First-principles data

| compound | symmetry | system | functional | remark | result | observed |
|---|---|---|---|---|---|---|
| tetragonal Pt2RhAl3 | P4/mmm | - | BEEF-vdW | - | mean density of states in a window of roughly ±0.2 eV centred on E_F 0.440 states/eV per atom | - |
| YCuNiGe2 | I-4m2 | - | SCAN+rVV10 | - | mean density of states in a window of roughly ±0.2 eV centred on E_F 0.352 states/eV per atom | - |
| tetragonal LiAgAl2Se4 | I-42m | - | DFT (PBEsol) | - | electron effective mass 0.19 m_e | - |
| rhombohedral CaTiH4 | R-3m | - | DFT (PBEsol) | without LO-TO splitting | ω_max(Γ) 1493 cm⁻¹ | - |
| monoclinic FeSbSe | P2_1/c | (001)-plane biaxial strain: +1.2% | DFT (PBEsol) | - | m_h* (harmonic average over directions) 0.826 m_e; energy relative to the unstrained structure 4.637 meV atom⁻¹; average in-plane stress (tensile positive) 3.529 GPa | - |
| triclinic C14H4S12 | P-1 | +2% strain applied along the [010] axis | HSE06+D3 | - | unit-cell parameter a 6.318 Å; b-axis length 6.660 Å; length of lattice vector c 12.20 Å; density ρ 1.881 g/cm3; mean nearest-neighbour distance 1.432 Å; shortest bond length from C to its first coordination sphere 1.084 Å | - |
| orthorhombic Ga4NPAs2 | Pmm2 | - | GFN1-xTB (tight binding) | - | E − E(P-4m2 ordering) 18.33 meV atom⁻¹ | - |
| AlB2N3 | P63/m | - | r2SCAN+rVV10 | - | formation energy from the elements -1.2 eV atom⁻¹ | - |
| Mg3N2 | P-3m1 | -3% biaxial strain in the (11-20) plane | hybrid DFT (HSE06) | - | unit-cell parameter a 3.355 Å; length of lattice vector c 5.475 Å; density ρ 3.061 g/cm3; mean nearest-neighbour distance 2.084 Å; shortest bond length from Mg to its first coordination sphere 2.031 Å; maximum first-shell bond length around magnesium 2.413 Å | unstrained Mg3N2 (Mn2O3 type, Ia-3): density 2.712 g/cm³ |
| monoclinic Fe3Pd4 | C2/m | - | hybrid DFT (HSE06) | - | mean density of states in a window of roughly ±0.2 eV centred on E_F 0.328 states/eV per atom; spin polarisation near the Fermi level -21.83 %; largest single-site spin moment (m_max) 3.467 μB | - |
| tetragonal UPt5Al2 | I4/mmm | - | PBEsol+SOC | - | net magnetization 0.2 μB/atom | - |
| BaZn2O3 | Immm | - | DFT (r2SCAN) | - | electron effective mass 0.32 m_e | - |
| tetragonal AlB4N5 | I-4 | +3% strain applied along the [001] axis | PET-MAD-S 1.6 (machine-learned potential) | - | energy relative to the unstrained structure 10.09 meV atom⁻¹; uniaxial stress σ (positive in tension) 16.12 GPa | - |
| monoclinic Co3PdNi4 | C2/m | pressure: 10 GPa | DFT (r2SCAN) | - | mean density of states in a window of roughly ±0.2 eV centred on E_F 0.844 states/eV per atom; spin polarisation near the Fermi level -70.20 %; largest single-site spin moment (m_max) 1.922 μB | - |
| monoclinic La4PdO7 | C2/m | -1% strain applied along the [001] axis | PET-OMAD-S (machine-learned potential) | - | energy relative to the unstrained structure 0.710 meV atom⁻¹; uniaxial stress σ (positive in tension) -1.443 GPa | - |
| cubic GeH4 | I-43m | - | mBJ | - | theoretical bandgap energy 9.3 eV | - |
| orthorhombic SeOH2 | Pca2_1 | pressure: 3 GPa | HSE06+D3 | - | theoretical bandgap energy 3.2 eV | - |
| orthorhombic Cd3ZnS3Se | Amm2 | - | r2SCANh | - | theoretical lowest direct bandgap 1.912 eV; median energy of optical excitations 6.716 eV | - |
| hexagonal Nb2RuAg3 | P6_3/mmc | - | hybrid DFT (HSE06) | - | c33 224.4 GPa; c44 36.63 GPa; Poisson's ratio (Hill) 0.420; v_L (polycrystal) 4.475 km/s; transverse acoustic velocity v_T in polycrystalline form 1.662 km/s; elastic-constant Debye temperature T_D 217.8 K | - |
| orthorhombic Ge4SSeTe2 | Cmmm | - | r2SCAN-L | doubtful: it includes the strain energy of another functional's geometry | formation energy from the elements 0.0 eV atom⁻¹ | - |
| orthorhombic Ga4Al3N4As3 | Imm2 | - | PET-OMat-S (machine-learned potential) | - | bulk modulus K 109 GPa | - |
| cubic Cu4P6N12O | I-43m | - | PET-OMat-S (machine-learned potential) | - | lowest ω_opt(Γ) (< 0 if imaginary) 120.8 cm⁻¹ | - |
| orthorhombic C8O4S2 | Pnnm | fixed C8O4Se2 cell | rVV10 | doubtful | electron effective mass 2.68 m_e | - |
| monoclinic ZrSn2S2Se4 | Cm | - | HSE06+D3 | - | unit-cell parameter a 14.35 Å; b-axis length 3.741 Å; length of lattice vector c 8.978 Å; density ρ 5.080 g/cm3; mean nearest-neighbour distance 2.616 Å; lattice angle β of the conventional cell 106.0 degrees | - |